Computed values

According to r2SCAN meta-GGA, the B_{i} defect in wurtzite aluminum nitride (P6_3mc) has a distance from the B atom to its nearest neighbour, N (charge +3) of 1.50 Å, a distance from the B atom to its nearest neighbour, N (charge 0) of 1.35 Å, a distance from the B atom to its nearest neighbour, N (charge -1) of 1.41 Å, a distance from the B atom to its nearest neighbour, N (charge -2) of 1.47 Å and a distance from the B atom to its nearest neighbour, N (charge -3) of 1.57 Å.
According to r2SCAN+rVV10, atomic Cl adsorbed on a free monolayer of h-BN (coverage 0.74 per nm²) (remark: not checked against measurements) has an adsorption energy (negative if bound) of -0.65 eV and an adsorption energy (against half a free Cl2 molecule) of 0.66 eV.
According to PBEsol ΔSCF on r2SCAN+rVV10 geometries, a surface Al atom (bonded to 3 O, and to N of the adsorbate; 0.3 Å above the adsorbate-free surface's top heavy atom) beside intact adsorbed NH3 on bare α-Al2O3 (0001) substrate (θ = 0.73 nm⁻²) has a core-level Al 2p3/2 binding-energy shift (relative to the substrate's own line) of -0.14 eV.
According to DLPNO-CCSD(T)/CBS//B3LYP-D4 plus ωB97M-V/SMD solvation, the aqueous cleavage of the Si-O bond of Si(OSiH3)(OH)2-OSiH3 (a cluster model of SiO2) by HF with H3O⁺ (3 further explicit waters, etchant at 1 mol/L, its parts already together, associative path) (remark: this method missed its lab check; the change with temperature is unreliable) has a log10 of the Eyring rate per bond in s⁻¹ (80 °C, 1 mol/L of preassociated etchant) of -0.5.
At the RPBE + defect scattering theory level, the P_{Rh} defect in rhodium silicide (RhSi) (Pnma) (remark: not checked against measurements; only the initial slope, as a whole at.% may add far less) shows a residual resistivity in the dilute limit (averaged over directions) of 204 μΩ cm per at.%.
According to harmonic transition-state theory on r2SCAN+rVV10//rev-vdW-DF2, the dissociation of adsorbed C2H5 into adsorbed CH3CH and H on Mo/N-terminated β-Mo2N(001) (remark: the same calculation in rev-vdW-DF2 missed its lab check on barriers) has a log10 of the forward rate constant in s⁻¹ (200 °C) of 7.0, a log10 of the forward rate constant in s⁻¹ (300 °C) of 8.0, a log10 of the forward rate constant in s⁻¹ (400 °C) of 8.7 and a log10 of the backward rate constant in s⁻¹ (300 °C, per site at unit coverages) of 5.8.
According to r2SCAN+rVV10, tricarbonyl(1,3-cyclohexadiene)ruthenium adsorbed on bare Ru(0001) (coverage 0.99 per nm², intact) (remark: at best metastable, as a reacted form is lower in r2SCAN+rVV10) has a deformation energy of the surface of 0.69 eV, a deformation energy of the adsorbate of 2.86 eV, an interaction energy of the deformed adsorbate and surface of -7.79 eV and a nonlocal dispersion term of the adsorption energy of -1.09 eV.
At the HSE06 on r2SCAN+rVV10 geometries level, cerium-doped HfO2, antipolar orthorhombic phase (Pbca), dopant concentration 6.25% of cation sites (epitaxially strained to the (001) plane of the polar phase at -1% biaxial strain, in its own lowest-energy orientation, single Hf30Ce2O64 SQS) (remark: not checked against measurements) shows a computed band gap (counting any defect levels) of 4.22 eV.